Cu$_{2}$F$_{7}$NaRb$_{2}$ (space group I4/mmm) was studied in r2SCAN+U, where its nearest-neighbour Cu–F distance equals 1.88 Å, its nearest-neighbour Na–F distance equals 2.73 Å and its nearest-neighbour Rb–F distance equals 2.84 Å.